Simulation summary

formula & symmetry & functional & remark & ΔH_mix relative to PbCd3Se4 (I-42m) and PbCd3S4 (I-42m) [meV atom⁻¹] \\
\hline
Cd3PbSe3S & Cm & LAK & doubtful: it includes the strain energy of another functional's geometry & -0.057 \\